{"formula": "MgMoF6", "sg": "C2/m", "case": "sheet, 1 layer", "xc": "rVV10", "energy of cleavage [J/m2]": 0.29}
{"formula": "La4Ti3O12", "sg": "R-3, no. 148", "case": "molybdenum substitutional on titanium (Mo_Ti) (site 2 of 2), 1 out of 6", "xc": "r2SCAN+rVV10", "net μ_spin per cell [μB]": 2}